First-principles data

- (110) In3Cu3SiSe8 surface [P-4, tetragonal], top layer Cu2In2Se4, then 2 Se, from the bulk band edges: HSE06 IP 6.01 eV
- HgAg2GeS4 [Pc, monoclinic], vacant Ag site, crystallographic site 2a located at 0.23, 0.32, 0.75: r2SCAN with HSE06 band edges (remark: further charges may be stable) (+/-) thermodynamic transition level above the valence band edge 0.12 eV, (+/-) thermodynamic transition level below the conduction band edge 1.42 eV
- (10-10) MnTlAs3S6 surface [P31c, trigonal], top layer a half-occupied layer of S, then S, As, Tl, As, S, 2 S, As, S, 2 Mn, S, As, 2 S, S, As, Tl, As, S, 2 S and S, from the bulk band edges: r2SCAN electron affinity χ 3.78 eV
- strontium palladium phosphide (SrPdP) [P63/mmc, hexagonal]: r2SCAN shortest Pd–P bond length 2.39 Å, shortest Sr–Pd bond length 3.27 Å
- m-zirconium oxide, Si at the Zr position next to N at the O position: HSE06 complex binding energy (Fermi energy at mid-gap, energy released on pairing) 0.43 eV, complex binding energy (neutral pair from neutral constituents, energy released on pairing) 0.73 eV
- (001) ordered RhIn0.75Ga0.25 surface [P4/mmm, tetragonal], top layer a half-occupied layer of In, then Rh and In: r2SCAN work function φ 3.87 eV
- SiSeS [P21/c, monoclinic], N at the S position, at the defect's most favorable μ limit: r2SCAN+rVV10 with HSE06 band edges formation energy (EF = Eg/2) 2.25 eV
- CaAl2Si2-type Cd2BaAs2 [P-3m1, trigonal], Cd-on-As antisite: r2SCAN+rVV10 with HSE06 band edges (remark: further charges may be stable) ZPL (e⁻ capture at q = +2) 0.73 eV, dFC (electron capture, initial charge state +2) 0.22 eV, mean phonon energy ħω for electron capture at q = +2 12 meV, Huang–Rhys factor S (lower bound, electron capture, q = +2) 18.8, classical ΔEb for nonradiative electron capture at charge +2 0.30 eV, emission maximum assuming radiative electron capture by a center of charge +2 0.51 eV